Computed values

monoclinic Bi3SbS6 (Pc, No. 7)
functional: r2SCAN+rVV10
calculated direct gap Eg^dir: 1.50 eV

tetragonal Na4AuBi (I4_1/amd, No. 141)
functional: r2SCAN
cell volume per atom: 31.7 A^3/atom